GGA-PBEsol predicts that orthorhombic TaNb in No. 65 has an a-axis length of 3.271 Å, a b-axis lattice constant of 4.647 Å, a unit-cell parameter c of 4.631 Å, a density of 12.92 g/cc, a mean distance to the closest neighbouring atom of 2.835 Å and a minimum nearest-neighbour distance of 2.835 Å.